DFT results

amorphous InGaZnO$_4$ quenched at 3 K/ps, Ga atom (bonded to 5 O at 1.89 to 2.02 Å), melt-quench model no. 8, without defects
functional: LAK on r2SCAN geometries
remark: such values missed their lab check; a learned potential made the glass
⁷¹Ga C_Q: 12.0 MHz